| formula | symmetry | method | mean atomic volume [Å^3/atom] |
|---|---|---|---|
| W<sub>3</sub>Se<sub>2</sub>S<sub>14</sub> | P1 | r²SCAN+D4 | 23.3 |